Calculated properties

At the MS-PBEl level, La2PdZn(110) (P2_1/m) (10.6 Å thick) shows a calculated band gap of 0.00 eV. According to DFT (r2SCAN), Ta2V3W (R-3m) (remark: doubtful: the average over energy may be far from the value at the Fermi level itself, and can even change the other way) has a density of states within about 0.4 eV of the Fermi level of 0.699 states/eV per atom. At the hybrid DFT (HSE06) level, the (110) surface of Sc5Pd4Al (P4/mmm) (9.3 Å film) shows a work function of 3.61 eV. According to TASK, InAl5N5P (Cm) has a calculated widest gap near the Fermi level of 0.918 eV and a calculated gap between filled and empty levels of 0.918 eV. At the hybrid DFT (HSE06) level, As_Mo in BaMoO4 (C2/c) (1 in every 4 substituted) shows a calculated widest gap near the Fermi level of 4.349 eV, a calculated gap between filled and empty levels of 0.770 eV, a net spin moment of the cell of 1 μB and a largest spin moment on one atom of 0.221 μB. As measured, undoped BaMoO4 (scheelite, I41/a) has an optical gap of 4.3 eV (powder, solid-state synthesis at 900 C, crystallite size 154 nm, UV-Vis absorption). At the DFT (LDA) level, MgZnO2(100) (P-4m2) (8.1 Å thick) shows an ionization energy of 5.82 eV. At the optB86b-vdW level, GeSi5 (R32) shows a calculated band gap of 0.42 eV. At the DFT-PBEsol level, the (001) surface of low cristobalite (SiO2) (5.3 Å thick) shows a surface energy of 2.04 J/m². As measured, SiO2 (phase not stated) has a mean surface energy of 0.287 J/m². At the r2SCAN+SOC level, LaScAgGa(110) (F-43m) (12.6 Å thick) shows a work function of 3.15 eV. According to optB88-vdW, Zr4NbZn5(110) (P4/mmm) (7.1 Å thick) has a work function of 4.29 eV. According to WC, MgRh2Ni (I-4m2) has a density of states within about 0.4 eV of the Fermi level of 1.095 states/eV per atom. According to TASK, Si_Ge^{0} (site 3 of 6) in SnGe3Si (Imm2) (30-atom simulation cell) has a density of states within about 0.4 eV of the Fermi level of 0.013 states/eV per atom.